crystal	space group	system	functional	volume [Å³/atom]
ZrNi2Cu	I-4m2	-	EAM (force field)	13.1
LiRhSSe	R3m	-	DFT (LDA)	17.0
FeCu4S4	I-42m	at 4.5 GPa	WC	15.7
Cd3Se2Te4Zn3	No. 8	-	MACE-MPA-0 (machine-learned potential)	31.0